Computed values

ordered Mg0.75Zn0.25Se in Pm-3m was studied in SevenNet-l3i5 (machine-learned potential) (remark: without LO-TO splitting), where its ω_max(Γ) equals 202 cm-1.

Within DFT (PBE), ordered AlP0.5Sb0.5 in R3m (ε_biax = +2% in the (0001) plane) (remark: without LO-TO splitting) is found to have an ω_max(Γ) of 404 cm-1.

LaAlO3 in P3m1 (on the lattice of GdAlO3) was studied in PBE+D3(BJ) (remark: without LO-TO splitting), where its ω_max(Γ) equals 714 cm-1.

Li2MgPb in Fm-3m was studied in DFT (PBEsol) (remark: without LO-TO splitting), where its ω_max(Γ) equals 336 cm-1.